formula & system & functional & electron affinity (EA) [eV] \\
\hline
stillwellite-type BaBPO$_5$ & (11$\bar{2}$0) surface, 2 O termination above BaP, 2 O and 2 B, from the bulk band edges & r²SCAN & 0.61 \\